Task: estimate the GGA-PBEsol result for double perovskite cesium sodium indium chloride.
Answer: atomic volume 28.8 A^3/atom

In experiments on unstrained HgTe (F-43m), the band gap is 0.0 eV (300 K).
Q: What does LDA give for mercuric telluride (HgTe) in P3221, No. 154 ([11-20]–[0001] shear strain: +3.6%)?
A: The theoretical minimum direct band gap is 0.783 eV.